Benchmark for V2O3 (C2/c)

Cohesive energy: calculated: r2SCAN 6.22 eV/atom | experiment: 6.1761 eV per atom (monoclinic, 0 K)